Calculated properties

r2SCAN+rVV10 gives BrCdSbSr [R-3m, rhombohedral] an electron effective mass m_n* (density of states) of 0.33 m_0, an effective density of states for electrons at room temperature of 4.8e+18 per cm³, a splitting between the lowest and second-lowest conduction bands of 0.95 eV, a m_h* of 0.66 m_0, a hole density-of-states effective mass of 1.6 m_0 and a 300 K effective density of valence-band states N_V of 5.2e+19 per cm³.
r²SCAN gives La5V3O7S6 [Pmmn] a La 5d PDOS per atom integrated over occupied states of 1.2, a centre of gravity of the occupied La 5d states with respect to the Fermi energy of -4.46 eV, a La 4f PDOS per atom integrated over occupied states of 0.2, a centre of gravity of the occupied La 4f states with respect to the Fermi energy of -3.51 eV, a V 3d PDOS per atom integrated over occupied states of 3.2 and a centre of gravity of the occupied V 3d states with respect to the Fermi energy of -3.45 eV.
r²SCAN gives Ag2Sr3Zn9 [Immm, orthorhombic] a 400–700 nm absorption cross section per volume of a sphere in water in the small-particle limit of 19 μm²/μm³ and a 700–1350 nm absorption cross section per volume of a sphere in water in the small-particle limit of 3.6 μm²/μm³.
r2SCAN shifted to the HSE06 gap gives potassium pentafluoroantimonate(III) [Cmcm, orthorhombic] a direct absorption onset at α = 1 μm⁻¹ of 6.23 eV, a calculated optical absorption onset relative to E_g of 0.15 eV, a direct absorption onset at α = 10 μm⁻¹ of 6.26 eV, a direct absorption coefficient at 589 nm of 0.00 per μm and an ideal solar cell efficiency η (thickness L = 0.5 μm, direct absorption) of 0.0 %.